When trigonal Ba3 N2 O12 Si6 (P-3, no. 147) (T = 600 K) is calculated with DFT (r2SCAN), the median mean free path of heat-carrying phonons is 2.5 nm, the median speed of heat-carrying phonons is 2.3 km s⁻¹ and the median heat-carrier lifetime is 1.9 ps. When Nd2MoO6 (I41/acd) (at 600 K) is calculated with DFT (r2SCAN), the median mean free path of heat-carrying phonons is 2.1 nm, the median speed of heat-carrying phonons is 2.6 km s⁻¹ and the median heat-carrier lifetime is 1.3 ps. When monoclinic strontium nickel oxide (SrNi2O4) (P21/m, no. 11) (T = 300 K) is calculated with r²SCAN+U, the median mean free path of heat-carrying phonons is 18 nm, the median speed of heat-carrying phonons is 2.9 km s⁻¹ and the median heat-carrier lifetime is 5.4 ps. We ran DFT (r2SCAN) on Tb3Si2S8I (C2/c) (at 300 K) and found that its median mean free path of heat-carrying phonons is 13 nm, its median speed of heat-carrying phonons is 2.0 km s⁻¹ and its median heat-carrier lifetime is 5.8 ps.